DFT results

- TiN (space group Fm-3m), Be migration by the vacancy mechanism, on Ti's site, paired with a vacancy of Ti: RPBE on r²SCAN geometries (remark: the same calculation in r2SCAN missed its lab check) Q at fixed vacancy concentration 2.65 eV
- beta-Ga2O3 (space group C2/m), C on O's site next to Ca on Ga's site, charge 0, spin 1/2, on the O site with 3 Ga at a mean 1.91 Å and the Ga site with 6 O at a mean 2.00 Å, about C1 symmetry, nucleus: Ga with 3 O at 1.84 to 1.87 Å and 1 C at 1.95 Å, 1.95 Å from the atom with the most spin: r²SCAN on HSE06 geometries ⁶⁹Ga quadrupole coupling constant -34.3 MHz, net spin within the atom's Voronoi cell 0.010 electrons
- AlP (F-43m) with Te on 1.56% of the P sites (3.8×10²⁰ cm⁻³), periodic array of neutral dopants, at the undoped r2SCAN lattice, no spin-orbit coupling: HSE06 on r²SCAN geometries (remark: this method missed its lab check) calculated doping-induced change in the separation of the host-like conduction and valence band edges -0.034 eV
- β-ZrF4(100) bearing one additional ZrF4 unit, reaction ZrBr2* + F* + HBr(g) → ZrBr3* + HF(g) at the added Zr atom (originally bonded to 6 F), 1.54 nm² cell: rev-vdW-DF2//r²SCAN+rVV10 (remark: not checked against measurements; a state may be metastable) ligand uptake energy (negative = exothermic) 0.14 eV
- bare Cu(100) slab, surface Cu atom (bonded to 8 Cu, and to Hf of the adsorbate; 0.3 Å below the adsorbate-free surface's top heavy atom) beside intact adsorbed HfCl4, coverage 0.99 per nm²: PBEsol ΔSCF on r²SCAN+rVV10 geometries (remark: its lab check passed, but had no case like this) Cu 2p3/2 BE (vs. EF, one-point calibration to experiment) 933.26 eV, Cu 2p3/2 binding energy shift relative to the substrate peak 0.45 eV
- β-Si3N4(0001) surface with 6.0 NH2/nm² and 6.0 NH/nm², reaction N-Ta(NH2)(NMe2)3* + NH3 → N-Ta(NH2)2(NMe2)2* + HNMe2 (co-reactant's ligand exchange; following N-H* + Ta(NMe2)5 → N-Ta(NMe2)4* + HNMe2 and then N-Ta(NMe2)4* + NH3 → N-Ta(NH2)(NMe2)3* + HNMe2; the grafted Ta is bonded to one NH of the surface), 1.50 nm² cell: transition-state theory on HSE06-D3(BJ)//r²SCAN+rVV10 (remark: r2SCAN+rVV10 missed its lab check on barriers) lg(k/s⁻¹) for passage over the barrier from the adsorbed state at 300 °C 6.6, lg(k/s⁻¹) for passage over the barrier from the adsorbed state at 400 °C 7.6
- reaction Ni(CH2CHCH2)(Cp)* → Ni(CH2CHCH2)* + (Cp)* on Ni/Si-terminated NiSi(111) precovered with 5.2 Cl per nm², 1.16 nm² cell: r²SCAN+rVV10//rev-vdW-DF2 (remark: the same calculation in rev-vdW-DF2 missed its lab check on clean surfaces' barriers; the saddle has no imaginary mode on a rigid slab; the layer rearranges into a higher form than its reference, and a lower one may exist; the search may have missed a lower arrangement of the layer; DFT didn't follow the whole path) energy barrier for the surface reaction from the adsorbed initial state 0.56 eV, transition-state energy relative to the gas-phase reactant -0.17 eV
- WCl5 on an initially clean (110) surface of In0.5Ga0.5As, coverage 0.69 per nm², intact: r²SCAN+rVV10 (remark: this method missed its lab check; the gap nearly closes, so it's sensitive to the cell and method; the alloy is an ordered stand-in) ΔE_ads (negative means binding) -1.87 eV
- the reaction Mo((CH3)3CN)2* → Mo((CH3)3CN)* + (CH3)3CN* on Mo/Si-terminated tetragonal MoSi2(110): r²SCAN+rVV10//rev-vdW-DF2 (remark: the same calculation in rev-vdW-DF2 missed its lab check) energy barrier for the surface reaction from the adsorbed initial state 1.41 eV
- alpha-quartz SiO2, C replacing Si adjacent to an O vacancy, net spin 0 μB at charge +2 and 1 μB at charge +1, in a metastable form at charge +2: DFT-r2SCAN (remark: one charge is never the lowest (negative U); such values missed their lab check) energy released on relaxing charge state +2 from the equilibrium geometry of charge state +1 to its own 2.21 eV, energy released on relaxing charge state +1 from the equilibrium geometry of charge state +2 to its own 2.66 eV
- Ru(dmbd)(CO)2(g) + PH3(g) → RuH(dmbd)(PH2)(CO)2(g) (oxidative addition), dmbd: 2,3-dimethylbutadiene: transition-state theory with Eckart tunneling on PW6B95-D3(BJ)//ωB97X-D3(BJ) (remark: the same calculation in ωB97M-V missed its lab check on rates; a lower saddle may exist; overstated, as the saddle lies below the reactants; may be far slower at low pressure; the pair may be trapped as a complex) log10 of the high-pressure-limit rate constant (cm³ molecule⁻¹ s⁻¹) at 100 °C -10.2, log10 of the high-pressure-limit rate constant (cm³ molecule⁻¹ s⁻¹) at 200 °C -11.0, log10 of the high-pressure-limit rate constant (cm³ molecule⁻¹ s⁻¹) at 300 °C -11.5, log10 of the high-pressure-limit rate constant (cm³ molecule⁻¹ s⁻¹) at 400 °C -11.8
- bare molybdenum (110) substrate, band of the wag of CH2 bonded to two Mo and O (one mode per cell) at the reacting site after the step OMe* → H2C=O* + H* (earlier: OMe is adsorbed alone), 1.1 nm² cell: DFT-PBEsol (remark: such values missed their lab check in r2SCAN+rVV10; the product may have lower forms) harmonic wavenumber 1140 cm⁻¹
- ordered AlSb0.5As0.5 (space group P-4m2), Sn replacing As, an ordered alloy: r²SCAN+rVV10 Bader charge on Sn for defect charge state q = 0 -1.67 e, Bader charge on Sn for defect charge state q = -1 -1.99 e
- bare W(110) slab, I atom (bonded to 3 W of the surface) of reacted TiI4 (split into I3Ti (on W) and I (on W)), coverage 0.88 per nm²: r²SCAN+rVV10 (remark: other products may be lower) length of the shortest bond from iodine to surface tungsten 2.80 Å, longest I–W(surf) bond length 2.93 Å, height z (z = 0 at the top heavy atom of the adsorbate-free surface) 2.4 Å
- amorphous phase of In-Ga-Zn-O with 2:1:1 cation stoichiometry, Ga atom (bonded to 4 O; 3.37 Å from the defect) at an O vacancy holding one H (charge -1; as H on metal; the missing O was bonded to 3 In and 1 Zn; nearest metals Zn at 1.7 Å, In at 1.9 Å, In at 2.0 Å, In at 2.4 Å and Ga at 3.7 Å): LAK on r²SCAN geometries (remark: such values missed their lab check; a learned potential made the glass; it may ionize in a larger cell; metals trap two of the electrons, and in HSE06 such forms are almost never as stable as charge +1) ⁷¹Ga quadrupole coupling constant (C_Q) 20.1 MHz
- zinc-blende Si0.5Ge0.5 (space group F-43m), Mn interstitial defect, an ordered alloy, charge 0, spin 3/2, about C3v symmetry, nucleus: Si with 4 Ge at 2.40 Å, 4.59 Å from the atom with the most spin, mean of 6 alike: PBEsol on HSE06 geometries (remark: the ground state is unsure) net spin within the atom's Voronoi cell 0.002 electrons